Simulation summary

compound  system  theory  shortest N_ads–Ru_surf bond distance [Å]
N2 over Ru(0001) partly covered by a (2×2) O adlayer of one-quarter monolayer in hcp threefold hollows  coverage 0.99 per nm², intact  RPBE  2.01